Formula; Space group; Functional; V/N [Å^3/atom]
NaCu3Fe4O12; Im-3; r²SCAN; 9.2